Relaxed structures from a DFT study of Pd at the coincidence interface of Cu(111) with N-terminated wurtzite AlN(000-1)

They can include metastable forms and reference structures, such as a clean host or a free molecule. Learned potentials proposed many of the starting structures, and made any amorphous part.

A slab (Al36Cu87N36Pd, net moment 5.9 μB), relaxed in r2SCAN with the first 31 atoms held:
160
Lattice="8.849 2.1896 0 -6.3207 6.5687 0 0 0 35.87" pbc="T T F"
N 1.267 1.196 14.029
N 4.219 1.945 14.029
N 7.164 2.667 14.021
N -0.851 3.387 14.015
N 2.095 4.127 14.029
N 5.051 4.865 14.015
N -2.94 5.584 14.015
N -0.003 6.316 14.021
N 2.949 7.043 14.021
Al 0.829 2.896 14.648
Al 3.787 3.656 14.648
Al -3.355 7.284 14.648
Al -4.211 4.38 14.658
Al 6.729 4.367 14.658
Al -1.257 5.089 14.658
Al 1.676 5.836 14.672
Al -0.412 8.021 14.672
Al 2.525 8.737 14.672
Cu -0.004 0.984 17.049
Cu 6.314 3.134 16.995
Cu -1.249 3.168 16.955
Cu -2.552 5.348 16.955
Cu 0.017 5.346 16.995
Cu 2.546 5.334 17.049
Cu 5.061 5.319 16.955
Cu -5.071 5.355 16.995
Cu -1.282 7.519 17.049
Cu 1.263 7.531 16.978
Cu 2.513 0.97 17.111
Cu 3.792 3.136 17.111
Cu 1.276 3.161 17.111
N 0.842 2.909 6.502
N 4.634 6.559 6.502
N -0.423 8.018 6.501
N 3.791 3.639 6.729
N 6.741 4.369 6.729
N -1.265 5.098 6.729
N 1.684 5.828 6.728
N -3.372 7.288 6.729
N 2.527 8.748 6.728
Al 1.244 1.284 7.069
Al 4.29 1.914 7.068
Al 7.104 2.61 7.066
Al -0.767 3.373 7.067
Al 2.048 4.07 7.069
Al 5.036 4.933 7.067
Al -3.008 5.53 7.067
Al -0.02 6.393 7.066
Al 3.025 7.023 7.066
N 1.265 1.201 9.017
N 4.208 1.938 9.017
N 7.166 2.669 9.015
N -0.848 3.396 9.016
N 2.109 4.129 9.017
N 5.055 4.851 9.016
N -2.947 5.59 9.016
N 0.001 6.31 9.015
N 2.943 7.047 9.015
Al 0.842 2.908 9.585
Al 3.79 3.639 9.596
Al 6.74 4.368 9.592
Al -1.264 5.098 9.592
Al 1.685 5.829 9.594
Al 4.634 6.56 9.58
Al -3.372 7.289 9.596
Al -0.423 8.018 9.583
Al 2.527 8.748 9.594
N 0.842 2.907 11.512
N 3.789 3.64 11.519
N 6.738 4.367 11.511
N -1.262 5.097 11.512
N 1.685 5.829 11.515
N 4.634 6.562 11.505
N -3.37 7.29 11.519
N -0.423 8.017 11.508
N 2.526 8.748 11.515
Al 1.263 1.203 12.104
Al 4.216 1.938 12.104
Al 7.161 2.665 12.099
Al -0.847 3.392 12.094
Al 2.102 4.127 12.104
Al 5.054 4.86 12.094
Al -2.947 5.584 12.094
Al 0 6.315 12.099
Al 2.949 7.046 12.099
Cu -0.008 2.422 19.119
Cu 5.07 2.407 19.132
Cu 7.582 2.409 19.111
Cu -3.803 4.602 19.066
Cu -1.268 4.615 19.064
Cu 1.263 4.624 19.132
Cu 3.8 4.611 19.119
Cu 6.328 4.603 19.064
Cu -5.075 6.788 19.133
Cu -2.533 6.787 19.12
Cu 0.005 6.798 19.111
Cu 2.52 6.801 19.111
Cu 2.526 2.417 19.161
Cu -2.534 3.869 21.133
Cu -1.271 1.679 21.161
Cu 1.255 1.677 21.185
Cu 3.794 1.677 21.185
Cu 6.32 1.675 21.181
Cu -0.012 3.875 21.161
Cu 2.524 3.881 21.181
Cu 5.059 3.877 21.163
Cu -3.798 6.052 21.168
Cu -1.266 6.053 21.162
Cu 1.259 6.066 21.186
Cu 3.789 6.068 21.165
Cu 2.517 8.246 21.188
Cu -0.006 0.947 23.244
Cu 2.521 0.942 23.236
Cu -1.271 3.141 23.22
Cu 1.255 3.145 23.225
Cu 3.791 3.143 23.224
Cu 6.321 3.138 23.225
Cu -2.538 5.316 23.228
Cu -0.012 5.329 23.242
Cu 2.523 5.335 23.242
Cu 5.05 5.334 23.226
Cu -1.27 7.507 23.239
Cu -5.066 5.329 23.253
Cu 1.252 7.514 23.261
Cu -0.005 2.409 25.283
Cu 2.506 2.415 25.264
Cu 5.07 2.411 25.265
Cu 7.589 2.4 25.308
Cu -3.812 4.587 25.32
Cu -1.277 4.592 25.308
Cu 1.249 4.604 25.298
Cu 3.782 4.594 25.289
Cu 6.317 4.6 25.272
Cu -2.541 6.742 25.28
Cu -5.056 6.775 25.324
Cu -0.022 6.772 25.33
Cu 2.509 6.778 25.325
Cu -1.272 1.675 27.321
Cu 2.499 3.899 27.341
Cu 5.068 3.891 27.326
Pd 3.79 1.645 27.362
Cu 1.219 1.663 27.35
Cu 6.361 1.659 27.36
Cu -2.538 3.882 27.367
Cu -0.015 3.884 27.359
Cu 1.231 6.043 27.413
Cu 3.78 6.07 27.38
Cu 2.556 8.218 27.401
Cu -3.812 5.994 27.466
Cu -1.265 5.992 27.463
Cu -1.276 3.1 29.317
Cu 5.056 5.284 29.337
Cu -0.016 0.977 29.378
Cu 2.478 1.033 29.414
Cu 6.33 3.15 29.41
Cu 1.245 3.163 29.363
Cu 3.777 3.19 29.444
Cu 2.532 5.334 29.355
Cu 1.272 7.545 29.369
Cu -1.227 7.604 29.418

A slab (Al36Cu88N36Pd, net moment 5.9 μB), relaxed in r2SCAN with the first 31 atoms held:
161
Lattice="8.849 2.1896 0 -6.3207 6.5687 0 0 0 35.87" pbc="T T F"
N 1.267 1.196 14.029
N 4.219 1.945 14.029
N 7.164 2.667 14.021
N -0.851 3.387 14.015
N 2.095 4.127 14.029
N 5.051 4.865 14.015
N -2.94 5.584 14.015
N -0.003 6.316 14.021
N 2.949 7.043 14.021
Al 0.829 2.896 14.648
Al 3.787 3.656 14.648
Al -3.355 7.284 14.648
Al -4.211 4.38 14.658
Al 6.729 4.367 14.658
Al -1.257 5.089 14.658
Al 1.676 5.836 14.672
Al -0.412 8.021 14.672
Al 2.525 8.737 14.672
Cu -0.004 0.984 17.049
Cu 6.314 3.134 16.995
Cu -1.249 3.168 16.955
Cu -2.552 5.348 16.955
Cu 0.017 5.346 16.995
Cu 2.546 5.334 17.049
Cu 5.061 5.319 16.955
Cu -5.071 5.355 16.995
Cu -1.282 7.519 17.049
Cu 1.263 7.531 16.978
Cu 2.513 0.97 17.111
Cu 3.792 3.136 17.111
Cu 1.276 3.161 17.111
Pd 3.35 5.322 5.065
N 5.916 1.467 6.48
N 3.78 3.723 6.536
N 1.768 5.814 6.536
N 4.588 6.514 6.505
N 0.858 2.924 6.554
N 2.955 0.73 6.671
N -1.254 5.104 6.671
N -2.104 2.195 6.768
N -6.306 6.563 6.767
Al 4.274 1.995 6.934
Al 0.06 6.375 6.933
Al -2.998 5.54 7.011
Al 1.258 1.293 7.091
Al 7.116 2.622 7.08
Al -0.757 3.387 7.09
Al 2.074 4.095 7.125
Al 5.033 4.872 7.178
Al 2.963 7.023 7.177
N 4.203 1.951 8.949
N 0.013 6.305 8.947
N 1.264 1.199 9.031
N 7.167 2.67 9.024
N -0.85 3.395 9.03
N -2.959 5.578 8.964
N 2.106 4.126 9.053
N 5.055 4.86 9.07
N 2.952 7.046 9.068
Al -0.435 8.006 9.529
Al 0.842 2.909 9.598
Al 3.784 3.628 9.604
Al -4.208 4.377 9.626
Al 6.746 4.367 9.613
Al -1.259 5.11 9.556
Al 1.673 5.823 9.602
Al -3.359 7.294 9.561
Al 2.526 8.754 9.616
N 0.839 2.905 11.523
N 3.791 3.635 11.525
N -4.21 4.377 11.529
N 6.74 4.366 11.524
N -1.264 5.102 11.491
N 1.68 5.831 11.522
N -3.365 7.288 11.498
N -0.427 8.014 11.482
N 2.525 8.751 11.528
Al 1.268 1.203 12.102
Al 4.219 1.933 12.098
Al 7.155 2.66 12.096
Al -0.847 3.397 12.091
Al 2.101 4.126 12.102
Al 5.055 4.857 12.098
Al -2.94 5.591 12.097
Al -0.005 6.318 12.094
Al 2.946 7.047 12.104
Cu -0.009 2.426 19.12
Cu 5.068 2.409 19.133
Cu 7.581 2.412 19.109
Cu -3.803 4.605 19.063
Cu -1.267 4.618 19.063
Cu 1.264 4.627 19.133
Cu 3.799 4.612 19.12
Cu 6.326 4.605 19.063
Cu -5.075 6.793 19.132
Cu -2.533 6.79 19.121
Cu 0.005 6.802 19.11
Cu 2.52 6.804 19.11
Cu 2.526 2.42 19.165
Cu -2.535 3.874 21.125
Cu -1.278 1.681 21.159
Cu 1.251 1.683 21.188
Cu 3.792 1.68 21.189
Cu 6.319 1.68 21.183
Cu -0.012 3.879 21.164
Cu 2.523 3.882 21.189
Cu 5.056 3.876 21.165
Cu -3.8 6.058 21.164
Cu -1.264 6.059 21.16
Cu 1.259 6.071 21.183
Cu 3.787 6.072 21.16
Cu 2.516 8.252 21.182
Cu -0.017 0.952 23.242
Cu 2.514 0.951 23.24
Cu -1.278 3.143 23.21
Cu 3.789 3.141 23.239
Cu 6.312 3.139 23.24
Cu 1.255 3.15 23.239
Cu -5.071 5.336 23.242
Cu -2.535 5.33 23.211
Cu -0.005 5.337 23.242
Cu 2.522 5.343 23.242
Cu 5.049 5.338 23.211
Cu -1.267 7.516 23.242
Cu 1.255 7.523 23.258
Cu -0.013 2.412 25.276
Cu 2.516 2.409 25.297
Cu 5.053 2.401 25.312
Cu 7.575 2.397 25.326
Cu -3.801 4.602 25.273
Cu -1.275 4.594 25.272
Cu 1.254 4.612 25.313
Cu 3.784 4.6 25.277
Cu 6.305 4.6 25.271
Cu -5.079 6.784 25.314
Cu -2.542 6.785 25.28
Cu -0.004 6.796 25.33
Cu 2.505 6.793 25.329
Cu -1.299 1.677 27.308
Cu 1.234 1.681 27.338
Cu 3.786 1.656 27.339
Cu -2.539 3.863 27.328
Cu -0.015 3.853 27.346
Cu 2.532 3.88 27.338
Cu 5.038 3.875 27.345
Cu -1.266 6.032 27.315
Cu 3.793 6.074 27.311
Cu -3.792 6.055 27.353
Cu 6.302 1.708 27.454
Cu 1.228 6.034 27.459
Cu 2.547 8.235 27.457
Cu 2.439 0.939 29.336
Cu -0.145 1.123 29.327
Cu 3.834 3.079 29.335
Cu 1.279 3.217 29.335
Cu -3.826 4.575 29.308
Cu -1.266 4.61 29.308
Cu 6.329 4.567 29.307
Cu 2.73 5.359 29.328
Cu -1.356 7.316 29.328
Cu 1.25 7.521 29.381
